Computed values

With PET-OMat-S (machine-learned potential), we obtain for TiNb7N8 in P2/m a compression modulus of 278 GPa.
With DFT-PBE, we obtain for matlockite-type SrFCl ((001)-plane biaxial strain: +1.2%) a strain energy per atom of 1.145 meV atom⁻¹ and a ⟨σ∥⟩ (tension positive) of 0.727 GPa.
With DFT-PBEsol, we obtain for SnSiO4 in Pmn21 a computed bandgap of 1.98 eV.
Calculations on InAu2PbSn2 in R3m with RPBE yield a density of electronic states g(E) within roughly 0.2 eV on either side of the Fermi level of 0.356 states/eV per atom.